Computed values

Within r2SCAN meta-GGA, Nb4AuZnC2 (space group P-6m2) is found to have a density of states within about 0.2 eV of the Fermi level of 0.509 states/eV per atom.
Within vdW-DF3-opt2, LaMo2Si2C (space group P4/mmm) ([110] axis strained by +2.4%, remaining dimensions unchanged) is found to have a density of states within about 0.2 eV of the Fermi level of 0.482 states/eV per atom, an energy relative to the unstrained cell of 8.758 meV/atom and a uniaxial stress, positive in tension of 7.116 GPa.
Ba2IrNiO6 (space group Fm-3m) ((001) plane strained biaxially by +2%) was studied in DFT (PBEsol) (remark: doubtful: two programs disagree under PBEsol), where its density of states within about 0.2 eV of the Fermi level equals 0.351 states/eV per atom, its energy relative to the unstrained cell equals 6.375 meV/atom and its mean in-plane stress, positive in tension equals 3.672 GPa.
Ti6Ga2N (space group P-3m1) was studied in HSE12s, where its density of states within about 0.2 eV of the Fermi level equals 0.754 states/eV per atom.
Sc2MnNi2Sn (space group P-3m1) (constrained to the Sc2MnRu2Sn lattice) was studied in PBEsol+SOC, where its density of states within about 0.2 eV of the Fermi level equals 0.887 states/eV per atom, its largest spin moment on one atom equals 3.519 μB and its largest orbital moment on one atom, in size equals 0.016 μB.
Within DFT-LDA, B2 TiCo (space group Pm-3m) (+4.5% shear strain between [001] and [110]) is found to have a density of states within about 0.2 eV of the Fermi level of 1.325 states/eV per atom, a mean Fermi velocity of 3.224 10⁵ m/s and a largest spin moment on one atom of 0.000 μB.
Within HISS, Ti4IrAu (space group P4/mmm) is found to have a density of states within about 0.2 eV of the Fermi level of 0.245 states/eV per atom.
Within r2SCAN meta-GGA, NbCr2C2 (space group R-3m) is found to have a density of states within about 0.2 eV of the Fermi level of 0.903 states/eV per atom.
B2 iron monosilicide (+2% (111) biaxial strain, out-of-plane dimension fixed) was studied in LAK, where its density of states within about 0.2 eV of the Fermi level equals 0.147 states/eV per atom, its energy relative to the unstrained cell equals 14.23 meV/atom and its mean in-plane stress, positive in tension equals 10.57 GPa.
Within HSE03, Mn2CoSn (space group F-43m) (-2.4% uniaxial strain along [111]) is found to have a density of states within about 0.2 eV of the Fermi level of 0.346 states/eV per atom, a spin polarisation near the Fermi level of -23.64 %, a largest spin moment on one atom of 4.000 μB, an energy relative to the unstrained cell of 5.586 meV/atom and a uniaxial stress, positive in tension of -5.439 GPa.
Cu2IrMg (space group P4/mmm) was studied in optB88-vdW, where its density of states within about 0.2 eV of the Fermi level equals 0.523 states/eV per atom and its mean Fermi velocity equals 5.096 10⁵ m/s.
Within rMS-RPBEl, HfCoZn (space group Cmcm) ([100] axis strained by +1.5%, remaining dimensions unchanged) is found to have a density of states within about 0.2 eV of the Fermi level of 0.539 states/eV per atom, an energy relative to the unstrained cell of 2.019 meV/atom and a uniaxial stress, positive in tension of 3.781 GPa.